Calculated properties

ensemble Monte Carlo (on r²SCAN's valleys corrected by HSE06) run on Ag2InBS4 (space group No. 82) finished: (v_peak − vd(2E_peak))/v_peak for electrons = 27 %, peak electron drift velocity = 1.68 10⁷ cm/s, electric field to reach 90% of the maximum electron drift velocity = 42 kV/cm, electron drift mobility in the field direction from Monte Carlo simulation = 520 cm² V⁻¹ s⁻¹, field Ep at the maximum of the electron velocity-field characteristic = 58 kV/cm, average energy per electron in an electric field of 100 kV/cm = 0.542 eV
r2SCAN meta-GGA run on KGdO2 (space group No. 166) finished: shear modulus of elasticity = 50 GPa, tensile modulus = 126 GPa
Meep, on r²SCAN run on Ti3InO (space group No. 221) finished: extinction ratio of the wire-grid polariser at a wavelength of 248 nm = 28.8 dB, transmission of the wire grid at 248 nm = 45 %
r2SCAN meta-GGA run on YMoO3 (space group No. 62) finished: κ-weighted median phonon MFP (r2SCAN, BTE, 300 K) = 8.3 nm, Γ_4ph/Γ_total of heat-carrying phonons at 300 K (r2SCAN, BTE) = 19.6 %